DFT results

Pd1 Sc1 [Pm-3m]
functional: r2SCAN+rVV10
shear elastic modulus: 42 GPa
Young's modulus E: 113 GPa

Cd2 Mn1 Te3 [Imm2], temperature: 300
functional: Boltzmann equation in the hybrid HSE06
remark: without scattering by spins
Tr(κ_ph)/3 at room temperature at the HSE06 level: 5.91 W/(m K)
lowest principal lattice thermal conductivity (LTC) at room temperature from an HSE06 phonon BTE calculation: 5.52 W/(m K)
κ_L,max/κ_L,min at room temperature (HSE06, BTE): 1.12